DFT results

Formula, Case, Method, Remark, Activation energy E_a with respect to the adsorbed reactant state [eV], Transition-state energy relative to the separated reactants [eV]
"Cl/NH-terminated β-Si3N4(0001) (6.0 Cl/nm², 6.0 NH/nm²)", "etch step (*N)2(*NH)SiCl + H2O(g) → (*N)2SiCl(OH)···*NH2 (H2O adding across the Si-N back bond (to *NH)), lateral cell size: 1.50 nm²", rev-vdW-DF2//r2SCAN+rVV10, r2SCAN+rVV10 missed its lab check on barriers, 1.59, 1.44